Simulation summary

SnGeCSi$_5$ (space group P222), +3% [001] uniaxial strain
functional: r²SCAN
near-Fermi-level density of states (DOS, window half-width ≈ 0.2 eV): 0.131 states/eV per atom
strain energy E$_s$: 7.113 meV atom⁻¹
uniaxial normal stress (compression negative): 4.034 GPa

PdPtNiTe$_6$ (space group P312)
functional: GGA-PBEsol
near-Fermi-level density of states (DOS, window half-width ≈ 0.2 eV): 0.460 states/eV per atom

MgPt$_4$PdSb (space group P4/mmm), ε$_{biax}$ = +0.75% in the (001) plane
functional: HSEsol
near-Fermi-level density of states (DOS, window half-width ≈ 0.2 eV): 0.262 states/eV per atom

A15 V3Pd (space group Pm-3n), +2.25% shear strain between [001] and [110]
functional: BEEF-vdW
near-Fermi-level density of states (DOS, window half-width ≈ 0.2 eV): 1.639 states/eV per atom

Mg$_3$Co$_4$Ga (space group P4/mmm), lattice parameters set to Mg$_3$Rh$_4$Ga values
functional: GGA-PBEsol
near-Fermi-level density of states (DOS, window half-width ≈ 0.2 eV): 1.411 states/eV per atom
degree of spin polarisation around E$_F$: -59.85 %
modulus of rigidity (Hill average): 43.83 GPa
Young's modulus E in the Hill approximation: 108.7 GPa
c$_{11}$: 102.7 GPa
c$_{12}$: 61.82 GPa

BaLaFeTaO$_6$ (space group I-4)
functional: r²SCAN
remark: doubtful: the cells may be in different spin or electronic states, so their differences needn't come from the stated change
near-Fermi-level density of states (DOS, window half-width ≈ 0.2 eV): 0.329 states/eV per atom
maximum local spin moment: 3.599 Bohr magnetons

rutile VO$_2$, applied [110]–[001] shear of +0.75%
functional: vdW-DF
near-Fermi-level density of states (DOS, window half-width ≈ 0.2 eV): 0.503 states/eV per atom
degree of spin polarisation around E$_F$: 98.97 %
maximum local spin moment: 1.022 Bohr magnetons

YTiPt$_6$ (space group P4/mmm), applied [110]–[001] shear of +2.25%
functional: r²SCAN
near-Fermi-level density of states (DOS, window half-width ≈ 0.2 eV): 0.460 states/eV per atom
strain energy E$_s$: 2.814 meV atom⁻¹
shearing stress (τ): 2.483 GPa

Li$_3$In (space group I4/mmm), lattice parameters set to Pd$_3$In values
functional: WC
near-Fermi-level density of states (DOS, window half-width ≈ 0.2 eV): 0.363 states/eV per atom
average v$_F$: 8.555 10⁵ m/s

SiSe$_3$ (space group P2$_1$/m)
functional: LDA
near-Fermi-level density of states (DOS, window half-width ≈ 0.2 eV): 0.241 states/eV per atom

ordered In$_{0.5}$Al$_{0.5}$Te (space group R-3m)
functional: TM
near-Fermi-level density of states (DOS, window half-width ≈ 0.2 eV): 0.245 states/eV per atom
average v$_F$: 6.799 10⁵ m/s

Y$_5$NiSe$_4$ (space group I4/m), under biaxial strain of +2.4% in the (001) plane, other dimensions fixed
functional: SOGGA
near-Fermi-level density of states (DOS, window half-width ≈ 0.2 eV): 0.762 states/eV per atom

V$_3$Zn$_2$ (space group I4/mmm)
functional: BLYP
near-Fermi-level density of states (DOS, window half-width ≈ 0.2 eV): 0.813 states/eV per atom

rutile-type IrO$_2$
functional: SCAN
near-Fermi-level density of states (DOS, window half-width ≈ 0.2 eV): 0.466 states/eV per atom

ErLuNi$_2$Ga$_4$ (space group Amm2)
functional: HSE06
near-Fermi-level density of states (DOS, window half-width ≈ 0.2 eV): 0.311 states/eV per atom
degree of spin polarisation around E$_F$: -7.16 %
maximum local spin moment: 3.039 Bohr magnetons

CrIrTe (space group Cmcm), at 6 GPa
functional: HSE06+D3(BJ)
near-Fermi-level density of states (DOS, window half-width ≈ 0.2 eV): 0.258 states/eV per atom